Calculated properties

Crystal, Space group, Method, Volume [Å³ per atom]
ScCsS2, "R-3m, #166", vdW-DF, 27